thallium mercury uranium bromide (Tl<sub>2</sub>HgUBr<sub>6</sub>) (P1, #1); r2SCAN+U; electron band mass: 37.00 m_0
intermetallic EuZnSn (Pnma, #62); DFT-r2SCAN; magnetic moment: 2.35 Bohr magnetons per atom
potassium tungsten oxide (K<sub>2</sub>W<sub>2</sub>O<sub>7</sub>) (P2<sub>1</sub>/c, #14); DFT-r2SCAN; C<sub>44</sub>: 25.5 GPa; C<sub>55</sub>: 57.7 GPa; C<sub>66</sub>: 15.3 GPa; C<sub>15</sub>: 7.0 GPa; C<sub>25</sub>: -2.7 GPa; C<sub>35</sub>: -0.5 GPa
BaMo3As3 (P63/m); DFT-r2SCAN; unscreened intraband plasma energy: 1.76 eV; smallest principal value of unscreened ħω_p: 1.26 eV; lowest plasmon energy ħω_pl: 15.18 eV; α<sub>s</sub> (opaque sample): 58 %; fraction of daylight transmitted by a 10-nm-thick film: 22 %; width of the photon-energy range with hyperbolic dispersion: 0.00 eV